Computed values

Dy2ScNbO7 [Imma] | HSE06 with spin-orbit coupling where it matters, over all directions (remark: without spin-orbit coupling) | conduction-band effective mass 1.04 m_0
ZrMo2O8 [C2/c] | r2SCAN+rVV10 | conduction-band effective mass 2.09 m_0
grossite Al4CaO7 | r²SCAN | conduction-band effective mass 0.44 m_0
Ho3O6Sc [R-3, rhombohedral] | HSE06 with spin-orbit coupling where it matters, over all directions (remark: without spin-orbit coupling) | conduction-band effective mass 0.49 m_0
pyrochlore O7Pt2Tl2 | HSE06 with spin-orbit coupling where it matters, over all directions | conduction-band effective mass 0.47 m_0
BaCu2S4Sn [P3_121, trigonal] | r²SCAN | conduction-band effective mass 0.19 m_0
O3PdSr2 [Immm, orthorhombic] | HSE06 with spin-orbit coupling where it matters, over all directions | conduction-band effective mass 0.51 m_0
MgO2Zn [P3m1, trigonal] | r2SCAN, without spin-orbit coupling, over all directions | conduction-band effective mass 0.29 m_0
Al2Ca3O6 [I4/mmm, tetragonal] | HSE06 with spin-orbit coupling where it matters, over all directions | conduction-band effective mass 0.60 m_0
CsLaS3Zn [Cmcm, orthorhombic] | r2SCAN+rVV10, without spin-orbit coupling, over all directions | conduction-band effective mass 0.74 m_0
MgO6Pb2U [P2_1/c, monoclinic] | HSE06 with spin-orbit coupling where it matters, over all directions | conduction-band effective mass 6.95 m_0
AlAsO3 [R-3, rhombohedral] | HSE06 with spin-orbit coupling where it matters, over all directions | conduction-band effective mass 1.45 m_0